Calculated properties

Calculations on ZrCuSi (Pnma) with r²SCAN yield a magnetic moment of 0.00 μB/atom.

With r2SCANh, we obtain for CdAs₂ (cadmium arsenide) (I4₁22, tetragonal) a magnetic moment of 0.00 μB/atom.

With HSE06, we obtain for Ti₂VO₅ (titanium vanadium oxide) (Cmcm, orthorhombic) a magnetic moment of 0.38 μB/atom.

With OFR2, we obtain for the Er-Zn compound ErZn₁₂ (I4/mmm, tetragonal) (remark: 4f moments left out) a magnetic moment of 0.00 μB/atom.

Calculations on Zn₄Ti₅SnO₁₆ (zinc titanium tin oxide) (Cm, monoclinic) with r2SCANh yield a magnetic moment of 0.00 μB/atom.

With r2SCAN+rVV10, we obtain for CaCd₄Te₅ (calcium cadmium telluride) (P3m1, trigonal) a magnetic moment of 0.00 μB/atom.

Calculations on Ho₂CoC (holmium cobalt carbide) (P6₃/mmc, hexagonal) with r²SCAN (remark: 4f moments left out; the magnetic order is undecided) yield a magnetic moment of 0.27 μB/atom.

With r²SCAN, we obtain for D03 Ta₃W a magnetic moment of 0.00 μB/atom.

With r2SCAN+U, we obtain for Ni₇FeTa₁₆O₄₈ (nickel iron tantalum oxide) (C2/m, monoclinic) a magnetic moment of 0.03 μB/atom.

Calculations on CuSiPSe (R3m, rhombohedral) with r2SCAN+rVV10 yield a magnetic moment of 0.00 μB/atom.

With r2SCANh, we obtain for Ca₇Ag₁₆MgSe₁₆ (calcium silver magnesium selenide) (P3̄m1, trigonal) a magnetic moment of 0.00 μB/atom.

Calculations on the Ti-Bi compound Ti₃Bi (Cmcm, orthorhombic) with r²SCAN yield a magnetic moment of 0.00 μB/atom.

Calculations on Ca3TeO6 (R-3) with HSE06 yield a magnetic moment of 0.00 μB/atom.

Calculations on Rh₄GaSi₃ (rhodium gallium silicide) (R3, rhombohedral) with r²SCAN yield a magnetic moment of 0.00 μB/atom.

Calculations on LiMgPtSb (lithium magnesium platinum antimonide) (F4̄3m, cubic) with r2SCAN+rVV10 yield a magnetic moment of 0.00 μB/atom.

With r2SCAN+rVV10, we obtain for In₈As₇P (F4̄3m, cubic) a magnetic moment of 0.00 μB/atom.

Calculations on HfCrSi (hafnium chromium silicide) (Pnma, orthorhombic) with r²SCAN yield a magnetic moment of 0.00 μB/atom.

Calculations on NiAl15Sb12As4 (R3m) with r2SCAN+rVV10 yield a magnetic moment of 0.05 μB/atom.

With r²SCAN, we obtain for Ta₂Mo₂C₃ (tantalum molybdenum carbide) (C2/m, monoclinic) a magnetic moment of 0.00 μB/atom.

With r²SCAN, we obtain for Nb₄₈FeSi₁₅ (niobium iron silicide) (P1, triclinic) (remark: the magnetic order is undecided) a magnetic moment of 0.00 μB/atom.

Calculations on Fe2(C2H10N2)(SO4)2F2·2H2O (P-1) with r2SCAN+rVV10 yield a magnetic moment of 0.00 μB/atom.

With r²SCAN, we obtain for RbGeS₂ (Pnma, orthorhombic) a magnetic moment of 0.00 μB/atom.

With r²SCAN, we obtain for Mg₂ZnS₃ (magnesium zinc sulfide) (Cmc2₁, orthorhombic) a magnetic moment of 0.00 μB/atom.

With HSE06, we obtain for BaAlIO6 (P312) a magnetic moment of 0.00 μB/atom.